{"compound": "tin cadmium selenide (SnCdSe2)", "system": "isolated sheet", "method": "SCAN", "remark": "doubtful", "VBM depth below vacuum [eV]": 5.65}